Simulation summary

When Mg on Si's site in diamond cubic Si in Fd-3m (charge 0, C3v but nearly Td symmetry) is calculated with RPBE at r²SCAN's lattice, the mean distance from Mg to 4 Si neighbours (for the defect's Mg, 64-site cell, one k-point) is 2.553 Å.